DFT results

r2SCAN with semicore states run on low-density amorphous InGaZnO4 (5.53 g/cm³), O atom (bonded to 2 In and 2 Zn at 1.96 to 2.16 Å), defect-free quenched configuration #2 (remark: such values missed their lab check; a learned potential made the glass) finished: quadrupole coupling C_Q of ¹⁷O = 1.81 MHz